DFT results

amorphous HfO2 surface bearing 6.7 OH groups per nm², reaction O-[C3H9Si]* + GaMe3 → O-GaMe2* + [C3H9Si]Me (GaMe3 = trimethylgallium) at a full inhibitor layer of (dimethylamino)trimethylsilane (bound by SiMe3(NMe2) + H* → SiC3H9* + C2H7N; 2.5 per nm²), 1.19 nm² cell, gas at 10 Pa by transition-state theory on ωB97M-V//r2SCAN+rVV10 (remark: not checked against measurements; one patch of a glass that a learned potential made; with estimated vibrations) -> log10 of the net turnover frequency in s⁻¹ at 150 °C, neglecting competing reactions -23.7, log10 of the net turnover frequency in s⁻¹ at 250 °C, neglecting competing reactions -19.8, log10 of the net turnover frequency in s⁻¹ at 350 °C, neglecting competing reactions -17.1